DFT results

Compound & Space group & Case & Theory & Remark & Effective mass of electrons [m_e] \\
\hline
InAlTe2 & Cm & - & TM & - & 0.31 \\
Li2V2Se3S & P3m1 & - & DFT-r2SCAN & doubtful: the gap is so narrow that the bands may be inverted & 0.93 \\
Li3CuF6 & R3 & - & DFT-PBEsol & doubtful & 5.33 \\
tetragonal BiOBr & P4/nmm & -1.5% biaxial strain in the (001) plane & r2SCAN+D3(BJ) & - & 0.37 \\
C6H4BrNO & P21 & at 8 GPa & rVV10 & - & 2.84 \\
MgPbZn2Se4 & I-42m & - & BEEF-vdW & - & 0.33 \\
C16H6Cl2N4 & P21/c & at 2 GPa & DFT (LDA) & - & 1.55 \\
ZrFe2Sn & Fm-3m & - & DFT-r2SCAN & doubtful & 1.14 \\
AuS2Cl & C2221 & +1% uniaxial strain along [100] & TASK & - & 0.70 \\
RhC6N6H3 & P-31m & +2.4% biaxial strain in the (0001) plane, other dimensions held & rVV10 & doubtful & 2.02 \\
C6H8O4 & P1 & +3.6% biaxial strain in the (010) plane & SCAN+rVV10 & doubtful & 3.09 \\
C2Cl4 & P21/c & at 2 GPa & HSE06+D3 & doubtful: two programs disagree under rev-vdW-DF2 & 2.03 \\
Ge2PbCl7F & Cm & on the lattice of Ge2SnCl7F & rev-vdW-DF2 & - & 0.96 \\
CaZnC2O6 & R-3 & - & MS1 & - & 0.99 \\
C7H8N4Te & P21 & - & HSE06+D3(BJ) & doubtful & 4.12 \\
C4H16Cl6N2Pt & Immm & at 8 GPa & rVV10 & - & 0.78 \\